compound & symmetry & functional & formation energy [eV atom⁻¹] \\
\hline
indium gallium aluminum oxide In$_2$GaAlO$_6$ & Cm & PBEsol & -1.99 \\
C15 TaV2 & Fd-3m & PBE & -0.11 \\